Q: What does r²SCAN ΔSCF on r²SCAN+rVV10 geometries give for a surface In atom (bonded to 5 O, and to O of the adsorbate; 1.4 Å below the adsorbate-free surface's top heavy atom; one of 2 alike) beside the adsorbed product of the step OH* + HCOOH → O2CH* + H2O on OH-terminated bixbyite In₂O₃(111) with a bridging OH density of 3.4 nm⁻² (adsorbed at an areal density of 0.56/nm²) (remark: its calibration, in a metal, may not carry over; the product may have lower forms)?
A: The BE(In 3d5/2) relative to E_vac of the surface prior to adsorption (single-line experimental calibration) is 448.39 eV.